NiRhO4 in Cmmm, no. 65 by r²SCAN+U → mean Bader basin volume (Ni) 7.5 Å³, mean Bader basin volume (Rh) 10.0 Å³, mean Bader basin volume (O) 10.4 Å³
CoCrO4 in Cmcm, no. 63 by r²SCAN+U → electron density of states mass 4.9 m_e, effective density of conduction states at 300 K 2.7e+20 per cm³, distance to the next conduction band of its spin 0.00 eV, hole mass 2.3 m_e, hole density of states mass 2.8 m_e, effective density of valence states at 300 K 1.2e+20 per cm³
HoTiGe in P4/nmm, no. 129 by r2SCAN meta-GGA → electrons per atom (filled shells, Ge 4p) 3.3, band centre from the Fermi level (filled shells, Ge 4p) -2.45 eV
Cs4SnGeS6 in Cm, no. 8 by r²SCAN+rVV10 → bulk modulus 18 GPa
CaLa3Ni in C2/m by r2SCAN meta-GGA → energy of formation -0.1 eV per atom
LaMgNi2Zn2 in P-3m1, no. 164 by r2SCAN meta-GGA (remark: metallic, and in good metals electrons carry most of the heat) → bulk over shear modulus 2.44, longitudinal sound speed 4.51 km/s, transverse sound speed 2.32 km/s, mean sound speed 2.60 km/s, Debye temperature 297 K, minimum lattice thermal conductivity 0.75 W/(m K)
LaYFe10 in Pmmm, no. 47 by r2SCAN meta-GGA → mean Bader basin volume (La) 20.8 Å³, mean Bader basin volume (Y) 15.0 Å³, mean Bader basin volume (Fe) 15.0 Å³
Sc6Zn5Sn in Cmmm by r2SCAN meta-GGA → absorption of a small sphere in water (400 to 700 nm) 16 μm²/μm³, absorption of a small sphere in water (700 to 1350 nm) 4.1 μm²/μm³
SrLa4Mg5 in P4/mmm, no. 123 by r2SCAN meta-GGA → field gradient Vzz (Sr) -3.25 ×10²¹ V/m², field gradient's asymmetry (Sr) 0.00, quadrupole coupling size (Sr) 23.9 MHz, highest NQR line (Sr) 3.99 MHz
Hf2Ti3Si4 in P21/c by r2SCAN meta-GGA → field gradient Vzz (Hf) -5.87 ×10²¹ V/m², field gradient's asymmetry (Hf) 0.84, quadrupole coupling size (Hf) 479 MHz, highest NQR line (Hf) 94.8 MHz
ScMgGaAl in Pmmm, no. 47 by r2SCAN meta-GGA → permittivity at 633 nm (ε1) 2.5, permittivity at 633 nm (ε2) 30
Ba2MgAg4Zn3 in P-4m2 by r2SCAN meta-GGA → elastic constant (C11) 67.6 GPa, elastic constant (C12) 30.1 GPa, elastic constant (C13) 44.5 GPa, elastic constant (C33) 50.2 GPa, elastic constant (C44) 15.4 GPa, elastic constant (C66) 5.5 GPa
Ba2SrIn2O6 in I4/mmm by r2SCAN meta-GGA → elastic constant (C11) 170 GPa, elastic constant (C12) 111 GPa, elastic constant (C13) 56.5 GPa, elastic constant (C33) 162 GPa, elastic constant (C44) 39.5 GPa, elastic constant (C66) 77.1 GPa
Mg8Rh2Cu in C2/m by r2SCAN meta-GGA → unscreened plasma energy of free electrons 5.06 eV, least unscreened plasma energy over polarisations 4.94 eV, lowest plasmon 12.57 eV, plasmonic quality −ε1/ε2 at 633 nm 0.36, sunlight absorbed by an opaque piece 31 %, daylight through a 10 nm film 24 %
C44H24N4 in P-1, no. 2 by HSE06 hybrid DFT → calculated least direct gap 0.86 eV, calculated band gap with spin-orbit coupling 0.73 eV
C13H13BrO3S in P-1, no. 2 by r²SCAN+rVV10 → mean Bader basin volume (C) 9.2 Å³, mean Bader basin volume (H) 6.2 Å³, mean Bader basin volume (O) 17.0 Å³, mean Bader basin volume (S) 25.4 Å³, mean Bader basin volume (Br) 37.1 Å³
Sc2Rh2Au in P4/mbm, no. 127 by r2SCAN meta-GGA → volume 17 Å³ per atom
Sc4AsSe3 in I4/mmm, no. 139 by r2SCAN meta-GGA → electrons per atom (filled shells, Sc 3d) 1.9, band centre from the Fermi level (filled shells, Sc 3d) -3.32 eV, electrons per atom (filled shells, As 4s) 1.6, band centre from the Fermi level (filled shells, As 4s) -11.86 eV, electrons per atom (filled shells, As 4p) 4.1, band centre from the Fermi level (filled shells, As 4p) -3.63 eV
Sr3CuMnO6 in C2/c, no. 15 by r²SCAN+U → electron density of states mass 9.8 m_e, effective density of conduction states at 300 K 7.7e+20 per cm³, distance to the next conduction band of its spin 0.70 eV, hole mass 10 m_e, hole density of states mass 13 m_e, effective density of valence states at 300 K 1.2e+21 per cm³
Cu2ZnSiTe3S in Cm by r2SCAN meta-GGA → shear modulus 29.8 GPa, Young's modulus 77.1 GPa, Poisson ratio 0.29, density 5.46 g/cm³, hydrostatic bulk modulus 62.2 GPa, universal anisotropy index 0.74
La3Pt4Cu2 in C2/m, no. 12 by r2SCAN meta-GGA → mean Bader basin volume (La) 20.8 Å³, mean Bader basin volume (Pt) 25.8 Å³, mean Bader basin volume (Cu) 15.9 Å³
Pb2PoS in R-3m, no. 166 by r²SCAN+rVV10 shifted to the HSE06 gap → refractive index at 589 nm (across c) 6.72, refractive index at 589 nm (along c) 6.48
Cu3CdFe4O12 in Im-3 by r²SCAN+U → interband ε2 (3 eV) 7.3, interband ε2 (5 eV) 4.0
C7H6BrCl in Pna21, no. 33 by r²SCAN+rVV10 shifted to the HSE06 gap → refractive index at 589 nm (along a) 1.98, refractive index at 589 nm (along b) 1.83, refractive index at 589 nm (along c) 1.72
La2Ni5Zn5 in Pmmm, no. 47 by r2SCAN meta-GGA → mean Bader charge (La) 1.45 e, mean Bader charge (Ni) -0.45 e, mean Bader charge (Zn) -0.13 e
Y3CoGa3Si2 in P-62m, no. 189 by r2SCAN meta-GGA → nearest neighbours (Co–Ga) 2.61 Å, nearest neighbours (Ga–Si) 2.69 Å, nearest neighbours (Y–Co) 2.75 Å
Ta2Te in P4/nmm by r²SCAN+rVV10 (remark: metallic, and in good metals electrons carry most of the heat) → electronic thermal conductivity by Wiedemann Franz at 300 K (r2SCAN) 3.2 W/(m K), bulk over shear modulus 2.53, longitudinal sound speed 2.98 km/s, transverse sound speed 1.52 km/s, mean sound speed 1.70 km/s, Debye temperature 182 K, minimum lattice thermal conductivity 0.43 W/(m K)
Mn2Fe3W(PO4)6 in R3, no. 146 by r²SCAN+U → shear modulus 56.0 GPa, Young's modulus 148 GPa, Poisson ratio 0.32, density 3.81 g/cm³, hydrostatic bulk modulus 138 GPa, universal anisotropy index 0.13
Mg14ZrGa in Amm2, no. 38 by r2SCAN meta-GGA → field gradient Vzz (Zr) 2.10 ×10²¹ V/m², field gradient's asymmetry (Zr) 0.22, quadrupole coupling size (Zr) 8.93 MHz, highest NQR line (Zr) 2.65 MHz, field gradient Vzz (Ga) -8.62 ×10²¹ V/m², field gradient's asymmetry (Ga) 0.11
C4H5O4NS in P-1, no. 2 by r²SCAN+rVV10 → bulk modulus 14 GPa
Sr2Mg3Au2 in C2/m by r2SCAN meta-GGA → mean Bader basin volume (Sr) 22.1 Å³, mean Bader basin volume (Mg) 14.6 Å³, mean Bader basin volume (Au) 48.1 Å³
BaMg10Ag2 in Fmmm, no. 69 by r2SCAN meta-GGA → reflectance (450 nm) 76 %, reflectance (550 nm) 78 %, reflectance (633 nm) 79 %, reflectance (650 nm) 79 %